Simulation summary

Task: estimate the r2SCAN meta-GGA result for interstitial H in Mg2Ag5Sn in Pbam.
Answer: binding energy for single-H insertion -0.72 eV, effective volume of one added hydrogen atom 3.9 Å^3 and net cell magnetic moment change ΔM for one added H atom 0.00 Bohr magnetons